DFT results

formula, space group, functional, remark, result
Y₂Co₂Ga₃, C2/m, r2SCAN, "metallic, and in good metals electrons carry most of the heat", bulk-to-shear modulus ratio 1.95; longitudinal acoustic velocity 4.70 km s⁻¹; transverse sound velocity 2.59 km s⁻¹; average speed of sound 2.89 km s⁻¹; characteristic Debye temperature Θ 332 K; minimum lattice thermal conductivity κ_min 0.82 W/m-K
SrPt2GaGe, P4/nmm, r2SCAN, -, Im ε_inter at ħω = 0.5 eV 70; Im ε_inter at ħω = 0.75 eV 45; Im ε_inter at ħω = 1 eV 39; Im ε_inter at ħω = 1.25 eV 28; Im ε_inter at ħω = 1.5 eV 25; Im ε_inter at ħω = 2 eV 14
NbPt₁₂Zn₃, P4/mmm, r2SCAN, -, average Bader charge of Nb 1.75 e; average Bader charge of Pt -0.34 e; average Bader charge of Zn 0.79 e
BaRhPt₂Ga₄, R3̄m, r2SCAN, -, Im ε_inter at ħω = 0.5 eV 26; Im ε_inter at ħω = 0.75 eV 28; Im ε_inter at ħω = 1 eV 34; Im ε_inter at ħω = 1.25 eV 25; Im ε_inter at ħω = 1.5 eV 17; Im ε_inter at ħω = 2 eV 14
RbTlCaBr6, P-31c, r2SCAN+rVV10, -, EFG Vzz (Rb) -0.63 ×10²¹ V/m²; EFG asymmetry (Rb) 0.00; modulus of the rubidium nuclear quadrupole coupling e²Qq/h 2.03 MHz; highest Rb NQR frequency 1.02 MHz; EFG Vzz (Tl) -1.82 ×10²¹ V/m²; EFG asymmetry (Tl) 0.00
TlHSeO₃, P1̄, r2SCAN + spin-orbit coupling, -, VB spin splitting 0.00 meV; spin-splitting coefficient αVB 0.00 eV Å; conduction-band spin splitting 0.00 meV; conduction-band spin-splitting coefficient α 0.00 eV Å
Rb₃Sr₂NpS₆, C2/m, r2SCAN+rVV10, -, valence-band separation Ev1 − Ev2 within the VBM spin channel 0.20 eV
Tl2CuF8, C2/m, r2SCAN, -, b-axis electron effective mass 0.41 mₑ; effective electron mass at 18° to the a direction 0.43 mₑ; electron effective mass me* at 18° from the (001) normal 0.47 mₑ
perovskite HoScO₃, -, r2SCAN, -, formation energy from the elements -3.89 eV atom⁻¹
Ca₂Pt₄Al₃, Cmce, r2SCAN, -, "color coordinate L* 80; CIELAB a* (+ red, − green) 1; CIELAB b* (+ yellow, − blue) 8; C* value in CIELAB color space 8"
Rb₂TlPaI₈, P1̄, r2SCAN+rVV10, -, average Bader volume of Rb 29.6 Å^3; average Bader volume of Tl 35.8 Å^3; average Bader volume of Pa 20.9 Å^3; average Bader volume of I 52.5 Å^3
CdMn(CO₃)₂, R3̄, r2SCAN+U, -, electron effective mass for density of states calculations 1.1 mₑ; effective density of states for electrons at T = 300 K 2.8e+19 cm⁻³; gap to the next-higher conduction band in the same spin channel 1.05 eV; hole effective mass 6.9 mₑ; hole density-of-states effective mass 12 mₑ; effective density of states at the valence band edge at 300 K 1e+21 cm⁻³
NiRuGaAl, Pmmm, r2SCAN, -, Ni-3d N(EF) per eV per Ni atom 0.27; Ru-4d N(EF) per eV per Ru atom 0.34; Ga-4s N(EF) per eV per Ga atom 0.006; Ga-4p N(EF) per eV per Ga atom 0.13; Al-3p N(EF) per eV per Al atom 0.12
VMoSe₂S₂, P6̄m2, r2SCAN+rVV10, -, modulus of the sulfur nuclear quadrupole coupling e²Qq/h 8.69 MHz; highest S NQR frequency 4.34 MHz
YAg₃Sc₂Se₆, C2/m, r2SCAN shifted to the HSE06 gap, -, static refractive index n(0) 2.82; electronic dielectric constant 7.94; real part of the complex refractive index at 589 nm 3.14; long-wavelength birefringence 0.108; birefringence at 589 nm 0.200; threshold energy for direct absorption of 1 per micrometer 2.58 eV
CrGe₂, Pnma, r2SCAN, -, DOS(EF) 0.32 per eV per atom
SrSiS3, C2/m, r2SCAN, -, 3p orbital population per Si atom (occupied states) 2.2; 3p orbital population per S atom (occupied states) 4.9; barycentre of the filled part of the S 3p band referenced to the valence band edge Ev -2.13 eV
BaSr₂Au₄, Immm, r2SCAN, -, shortest Au–Au bond length 2.83 Å; dNN(Sr–Au) 3.20 Å; dNN(Ba–Au) 3.46 Å
SrZnF₅, C2/c, r2SCAN, -, calculated energy band gap 0.22 eV
CaHfSb₂, R3̄m, r2SCAN+rVV10, -, dNN(Hf–Sb) 2.92 Å; dNN(Ca–Sb) 3.13 Å
Zr₂TlC, P6₃/mmc, r2SCAN, -, Zr-4d N(EF) per eV per Zr atom 0.42; Tl-6s N(EF) per eV per Tl atom 0.033; Tl-6p N(EF) per eV per Tl atom 0.16; C-2p N(EF) per eV per C atom 0.036
Sc₄TiN₄, I4/m, r2SCAN, -, 3d orbital population per Sc atom (occupied states) 1.6; occupied Sc 3d band center relative to the Fermi level -3.37 eV; 3d orbital population per Ti atom (occupied states) 2.5; occupied Ti 3d band center relative to the Fermi level -2.60 eV; 2p orbital population per N atom (occupied states) 4.2; occupied N 2p band center relative to the Fermi level -4.25 eV
KPtO₂, Cmcm, r2SCAN, -, largest spin magnetic moment in an atom-centered sphere 0.26 Bohr magnetons
PbVF5, I4/m, r2SCAN+U, -, average Bader volume of Pb 21.5 Å^3; average Bader volume of V 7.7 Å^3; average Bader volume of F 14.1 Å^3
CaLaAgFeO₆, P1, r2SCAN+U, -, C45 -2.1 GPa; C46 3.9 GPa; C56 -1.3 GPa
LaPd₆Sn₄, P6̄m2, r2SCAN, -, "color coordinate L* 77; CIELAB a* (+ red, − green) -1; CIELAB b* (+ yellow, − blue) 5; C* value in CIELAB color space 5"
RbAcPtO3, C2/m, r2SCAN, -, formation energy from the elements -2.11 eV atom⁻¹
Cs₂Mg₂Te₃, C2/m, r2SCAN+rVV10, -, energy separation between the two highest valence bands 0.39 eV
WPt2Au, P4/mmm, r2SCAN, -, atomic volume 15.9 A^3/atom
ScPd2Al, P63/mmc, r2SCAN, -, dNN(Pd–Al) 2.57 Å; dNN(Sc–Pd) 2.84 Å
CaSc₅, Cm, r2SCAN, -, Ca-3d N(EF) per eV per Ca atom 0.38; Sc-3d N(EF) per eV per Sc atom 0.67
Cs2U3Po2O14, P-1, r2SCAN, -, average Bader volume of Cs 35.4 Å^3; average Bader volume of U 14.6 Å^3; average Bader volume of Po 22.5 Å^3; average Bader volume of O 16.5 Å^3